Simulation summary

Task: estimate the LAK on r²SCAN geometries result for an O atom (bonded to 3 In; 3.05 Å from the defect) at interstitial H (charge -1; as H on metal; nearest metals Zn at 1.6 Å, In at 2.0 Å, Zn at 2.8 Å, Zn at 3.5 Å and Zn at 3.6 Å) in a-InGaZnO (In:Ga:Zn = 2:1:2) (remark: such values missed their lab check; a learned potential made the glass; usually not the lowest form at this charge).
Answer: ¹⁷O quadrupolar coupling constant C_Q 4.12 MHz

Task: estimate the DFT (LDA) result for the 8-formula-unit SrTiO₃ perovskite supercell with 1 Mg substituted for Sr (stress-free, space group Amm2, pseudocubic axes a ≤ b ≤ c) (remark: not checked against measurements; omits the quantum motion that keeps real SrTiO3 non-polar; includes local shifts around the defects).
Answer: average polar displacement of Ti along a 0.000 Å, mean polar off-centring of titanium along the b axis 0.098 Å and mean Ti polar displacement ⟨u_c⟩ 0.098 Å

Q: What does LC-ωPBE-D3(BJ)/SMD//B3LYP-D4 give for the aqueous cleavage of the Si-O bond of Si(CH3)2-O in the ring Si(CH3)2O(SiH2O)2 (a cluster model of a low-k organosilicate) by acid hydrolysis with H3O⁺ (extra explicit H2O: 3, etchant: 1 mol/L, pathway: direct, no adduct) (remark: this method missed its lab check; probably too high, as the hydronium must stay beside the bond)?
A: The Gibbs energy of activation at 25 °C taken as the largest increase from the reactants or any preceding minimum is 103.5 kJ mol⁻¹ and the log10 of the per-bond transition state theory rate in s⁻¹ at 25 °C in 1 M etchant is -5.3.

Q: What does a collision-limit estimate on CCSD(T)//PBE0-D3(BJ) give for the gas-phase reaction Zn(NMe2)2 → Zn(NMe2) + NMe2 (remark: not checked against measurements)?
A: The log10 of the upper limit to the high-pressure-limit rate constant (s⁻¹) at 200 °C is -14.0, the log10 of the upper limit to the high-pressure-limit rate constant (s⁻¹) at 300 °C is -8.0 and the log10 of the upper limit to the high-pressure-limit rate constant (s⁻¹) at 400 °C is -3.8.

Q: What does rev-vdW-DF2 give for CH₂C(C)CH* decomposition to CH₂CC* and CH* over the N-terminated (101̄1) facet of epsilon-TaN (remark: this method missed its lab check)?
A: The activation energy (E_a) relative to the adsorbed reactant state is 1.50 eV.

Task: estimate the transition-state theory on rev-vdW-DF2//r²SCAN+rVV10 result for the reaction Ru(tmm)(CO)3 → Ru(CO)3* + tmm* (Ru(tmm)(CO)3 = tricarbonyl(trimethylenemethane)ruthenium) at a full inhibitor layer of aniline (bound by aniline → C6H6N* + H*; 4.5 per nm²) on clean C54-TiSi₂(001) surface (supercell area 1.57 nm², p_gas = 10 Pa) (remark: not checked against measurements; from a constrained structure, not a true saddle; the final products' energy is unknown; the inhibitors move aside, over an unknown barrier; the slab has a lower form; with estimated vibrations).
Answer: log10 of the site-normalized net reaction rate in s⁻¹ at 150 °C, with competing channels neglected -46.1, log10 of the site-normalized net reaction rate in s⁻¹ at 250 °C, with competing channels neglected -37.8 and log10 of the site-normalized net reaction rate in s⁻¹ at 350 °C, with competing channels neglected -32.0

Task: estimate the PBEsol (partly with r²SCAN force constants) + T-matrix and Boltzmann transport result for a substitutional tantalum impurity at the indium site in cubic InP [F4̄3m] (charge q = 0, 2S = 2, n_def = 1×10²⁰ cm⁻³) (remark: the same calculation in r2SCAN missed its lab check; leaves out scattering by the defect's spin or reorientation; from a small supercell, whose images affect the defect strongly).
Answer: loss of lattice thermal conductivity (LTC) at 300 K 43 % and increase in thermal resistivity at 300 K 15 m K/kW

Task: estimate the HISS result for one H atom captured in an O vacancy in a-InGaZnO_x (In:Ga:Zn = 3:2:1) (averaged over sites, E_F = CBM, ½O₂ and ½H₂ references) (remark: a learned potential made the glass; not checked against measurements).
Answer: E^f (q = +1) 3.70 eV

Task: estimate the HSE06 on r²SCAN geometries result for an In atom (neighbours O at 2.05, 2.10, 2.13, 2.18 and 2.28 Å; nearest metal Zn at 3.01 Å; 4.69 Å from the defect) at an O vacancy (charge +1; the missing O was bonded to 3 In and 1 Zn; nearest metals Zn at 1.8 Å, In at 2.2 Å, In at 2.4 Å, In at 2.5 Å and Zn at 3.0 Å) in amorphous InGaZnO4 (remark: not checked against measurements; a learned potential made the glass; this method's Ga and In couplings were 30 to 70% too small in two measured radicals; the isotropic part lacks core polarization; this form is never the stable one in HSE06).
Answer: ¹¹⁵In Fermi contact hyperfine coupling 58.8 MHz, ¹¹⁵In A-tensor principal value (smallest by absolute value) 56.9 MHz, principal ¹¹⁵In hyperfine coupling constant of intermediate magnitude 57.2 MHz and principal hyperfine parameter A_ii of ¹¹⁵In (largest in magnitude) 62.3 MHz

Task: estimate the detailed balance with unit sticking on RPBE//rev-vdW-DF2 result for CH₃CCH/Ru(0001) (remark: the same calculation in rev-vdW-DF2 missed its lab check on binding energies).
Answer: base-10 logarithm of the desorption rate constant in s⁻¹ at 200 °C -5.0, base-10 logarithm of the desorption rate constant in s⁻¹ at 300 °C -1.2 and base-10 logarithm of the desorption rate constant in s⁻¹ at 400 °C 1.5

Task: estimate the DFT-PBEsol result for polar orthorhombic Hf₀.₅Zr₀.₅O₂ (space group 29) with cation-site Ba at 3.12% and compensating O vacancies on 1.56% of the O sublattice (zero external stress, single Zr₁₆Hf₁₅BaO₆₃ SQS cell, concerted ferroelectric switching by O migration across the cation layers via Pbcm) (remark: not checked against measurements).
Answer: barrier height for polarization switching 144.2 meV per formula unit, total energy change on polarization reversal with the dopant configuration frozen 0.6 meV per formula unit and spontaneous polarization P_s (half the switched charge along c) 64.1 μC/cm²

Task: estimate the RPBE//r²SCAN+rVV10 result for the reaction CH3* + H* → CH4(g) (recombinative desorption) at two neighbouring top atoms (Ga-CH3 and Ga-H) on (0001) surface of Al₀.₂₅Ga₀.₇₅N, hydrogen-terminated away from the reaction site (θ(H) = 3/4, in-plane cell area 1.04 nm²) (remark: r2SCAN+rVV10 missed its lab check on barriers; one random arrangement of the alloy).
Answer: activation energy E_a 2.33 eV and reverse barrier from the adsorbed products 0.66 eV